Simulation summary

Compound, Case, Theory, Remark, Result
rutile-structured TiO2 with 2 scandium substituted for titanium and 1 missing oxygen atom per 8 formula units, "lowest-energy configuration found, (001) film under +2% biaxial strain, space group Imm2, ideal rutile axes with a ≤ b", DFT-PBEsol, not checked against measurements; undoped rutile TiO2 comes out much too soft; includes local shifts around the defects, mean polar displacement of Ti along a 0.061 Å; mean polar displacement of Ti along b 0.061 Å; mean polar displacement of Ti along c 0.000 Å; ionic polarization from formal charges 7.5 μC/cm²
rutile-structured TiO2 with 1 beryllium substituted for titanium and 1 missing oxygen atom per 8 formula units, "lowest-energy config. found, stress = 0, SG P1, ideal rutile axes, a ≤ b", r²SCAN+rVV10, not checked against measurements; undoped rutile TiO2 comes out much too soft; includes local shifts around the defects, mean polar displacement of Ti along a 0.005 Å; mean polar displacement of Ti along b 0.014 Å; mean polar displacement of Ti along c 0.099 Å